Calculated properties

SnMn2F6 (P-31m); PBEsol+SOC; magnetic moment: 1.1 Bohr magnetons per atom
MnIn12 (No. 204), under an applied pressure of 3 GPa; vdW-DF-cx; magnetic moment: 0.2 Bohr magnetons per atom
HfMnIr2Co2Al2 (No. 115); WC; magnetic moment: 0.6 Bohr magnetons per atom
ScRhCoGe (No. 216), under an applied pressure of 15 GPa; MS-B86bl; magnetic moment: 0.3 Bohr magnetons per atom
NpMn2 (No. 227); GGA-PBEsol (remark: doubtful: the run may have ended in a false, metastable or unconverged electronic or spin state); magnetic moment: 0.5 Bohr magnetons per atom [experimental value: NpMn2 (Laves phase, Fd-3m): saturation moment per atom = 0.133 μB (polycrystal, 5 K, extrapolated to saturation)]
BiNi2F9 (No. 150); optB88-vdW; magnetic moment: 0.2 Bohr magnetons per atom
IrPtNiGa (No. 129); mBEEF; magnetic moment: 0.4 Bohr magnetons per atom
CoIn2SiO6 (No. 146), with the lattice vectors of CoIn2GeO6; r²SCAN; magnetic moment: 0.3 Bohr magnetons per atom
ZrNi8 (No. 139), in the ferromagnetic phase; DFT-LDA; magnetic moment: 0.2 Bohr magnetons per atom
VTe2 (No. 160), under an applied pressure of 0.5 GPa; DFT-LDA; magnetic moment: 0.3 Bohr magnetons per atom
La2CoO4 (No. 64); GGA-PBEsol; magnetic moment: 0.2 Bohr magnetons per atom
IrAl2BiO8 (No. 65); rSCAN; magnetic moment: 0.2 Bohr magnetons per atom
ZnCuAl4O8 (No. 216), under an applied pressure of 8 GPa; GGA-PBEsol; magnetic moment: 0.1 Bohr magnetons per atom
CrBr2 (No. 12); EV93; magnetic moment: 0.0 Bohr magnetons per atom
MnN2S2 (No. 164); r²SCAN+rVV10; magnetic moment: 0.6 Bohr magnetons per atom
cubic perovskite RbUO3; PBEsol+SOC; magnetic moment: 0.2 Bohr magnetons per atom
Co3Ni2 (No. 164); r²SCAN-L; magnetic moment: 1.2 Bohr magnetons per atom [experimental value: Co0.6Ni0.4 (alloy, Fm-3m): saturation moment per atom = 1.33 μB]
CoAgCu5 (No. 160); GGA-PBEsol; magnetic moment: 0.2 Bohr magnetons per atom
Pd2Au3CoIn3 (P-62m), at 5 GPa; DFT-LDA; magnetic moment: 0.2 Bohr magnetons per atom
Ru4CoNi3 (No. 44), under an applied pressure of 20 GPa; r²SCAN; magnetic moment: 0.2 Bohr magnetons per atom
Co5CuAg6 (Cmmm); BLYP; magnetic moment: 0.7 Bohr magnetons per atom
CoAl2SeO8 (No. 65), with the lattice vectors of CoAl2TeO8; r²SCAN; magnetic moment: 0.1 Bohr magnetons per atom
Co2Pt (No. 63), -2.4% uniaxial deformation along [100]; r²SCAN+rVV10; magnetic moment: 1.4 Bohr magnetons per atom
Rh5Ni2 (I4/mmm), at 2 GPa; r²SCAN; magnetic moment: 0.3 Bohr magnetons per atom